WCo2Pt in I-4m2, #119 | r2SCAN | states at the Fermi level per eV per atom of its element (W 5d): 0.76 | states at the Fermi level per eV per atom of its element (Co 3d): 0.47 | states at the Fermi level per eV per atom of its element (Pt 5d): 0.21
SrMgAlSn2 in I-4m2, #119 | r2SCAN | mean Bader charge (Sr): 1.40 e | mean Bader charge (Mg): 1.53 e | mean Bader charge (Al): 0.48 e | mean Bader charge (Sn): -1.70 e
Ca4SnBi2 in C2/m, #12 | r2SCAN+rVV10 | nearest neighbours (Ca–Sn): 3.08 Å | nearest neighbours (Ca–Bi): 3.24 Å
WP2 in Cmc2_1, #36 | r2SCAN | mean interband ε2 from 800 to 2500 nm: 10
RbCuZrSe2S in Cmcm, #63 | r2SCAN | nearest neighbours (Cu–S): 2.33 Å | nearest neighbours (Cu–Se): 2.41 Å | nearest neighbours (Zr–S): 2.62 Å | nearest neighbours (Rb–S): 3.38 Å
Cs3VF6 in P2_1/c, #14 | r2SCAN+U | site moments (V): 1.55 μB
LuAgPb in P-62m, #189 | r2SCAN | shear modulus: 34.3 GPa | Young's modulus: 89.5 GPa | Poisson ratio: 0.31 | density: 11.5 g/cm³ | hydrostatic bulk modulus: 76.8 GPa | universal anisotropy index: 0.20
Ba4ZnTiTa2O12 in P4/mmm, #123 | r2SCAN | r2SCAN gap without the coupling: 1.66 eV
Zr13Ru2 in P-1, #2 | r2SCAN | mean Bader basin volume (Zr): 21.3 Å³ | mean Bader basin volume (Ru): 27.7 Å³
SrCu2(SeO3)2Cl2 in P21 | r2SCAN | elastic constant (C11): 97.2 GPa | elastic constant (C12): 26.9 GPa | elastic constant (C13): 25.1 GPa | elastic constant (C22): 59.0 GPa | elastic constant (C23): 39.9 GPa | elastic constant (C33): 82.4 GPa
Ac3SbN2 in Cmcm, #63 | r2SCAN+rVV10 shifted to the HSE06 gap | refractive index at long wavelengths: 3.10 | electronic permittivity: 9.63 | refractive index at 589 nm: 4.40 | birefringence at long wavelengths: 0.201 | birefringence at 589 nm: 1.292 | onset of direct absorption at 1 per μm: 1.68 eV
Zr5Ru6Sn in Immm, #71 | r2SCAN | volume: 17.1 Å³ per atom
LaNiPdSnSb in P4/nmm, #129 | HSE06 | theoretical band gap: 0.00 eV
TlPbBr2Cl in Cmcm, #63 | r2SCAN+rVV10 | formation energy: -1.13 eV per atom
TaNi2Pt in Cmcm, #63 | r2SCAN | plasma frequency: 3.40 eV | rms Fermi velocity: 3.46 ×10⁵ m/s | resistivity times mean free path: 16.9 ×10⁻¹⁶ Ω m² | lowest plasma frequency: 2.90 eV | highest plasma frequency: 3.68 eV | resistivity times mean free path along best axis: 14.2 ×10⁻¹⁶ Ω m²
MgGa2Al in Pnma, #62 | r2SCAN | nearest neighbours (Ga–Ga): 2.56 Å | nearest neighbours (Ga–Al): 2.60 Å | nearest neighbours (Mg–Ga): 2.87 Å
La2PdZn4Al3 in P-4m2 | r2SCAN | plasma frequency: 4.17 eV | rms Fermi velocity: 5.87 ×10⁵ m/s | resistivity times mean free path: 18.1 ×10⁻¹⁶ Ω m² | lowest plasma frequency: 4.07 eV | highest plasma frequency: 4.22 eV | resistivity times mean free path along best axis: 17.5 ×10⁻¹⁶ Ω m²
SrAg2In2 in I4/mmm | r2SCAN | volume: 25.4 Å³ per atom
BiSbTe2S in R3m | r2SCAN+rVV10 | bulk modulus: 31 GPa
Ag2Ga3Al3 in C2/m, #12 | r2SCAN | electrons per atom (filled shells, Ag 4d): 9.7 | band centre from the Fermi level (filled shells, Ag 4d): -5.78 eV | electrons per atom (filled shells, Ga 4s): 1.2 | band centre from the Fermi level (filled shells, Ga 4s): -6.12 eV | electrons per atom (filled shells, Ga 4p): 2.2 | band centre from the Fermi level (filled shells, Ga 4p): -4.19 eV
C8H28Cu2N12O6S6 in P-1 | r2SCAN+rVV10 | formation energy: -0.45 eV per atom
Er2Al in Pnma, #62 | r2SCAN (remark: metallic, and in good metals electrons carry most of the heat) | bulk over shear modulus: 1.76 | longitudinal sound speed: 3.67 km/s | transverse sound speed: 2.08 km/s | mean sound speed: 2.32 km/s | Debye temperature: 235 K | minimum lattice thermal conductivity: 0.51 W/(m K)
V2Rh5Ga in Pbam, #55 | r2SCAN | electrons per atom (filled shells, V 3d): 3.7 | band centre from the Fermi level (filled shells, V 3d): -2.64 eV | electrons per atom (filled shells, Rh 4d): 8.3 | band centre from the Fermi level (filled shells, Rh 4d): -3.20 eV | electrons per atom (filled shells, Ga 4s): 1.1 | band centre from the Fermi level (filled shells, Ga 4s): -7.78 eV
W2Mn5SiB2 in P4/mbm | r2SCAN | density: 10.8 g/cm³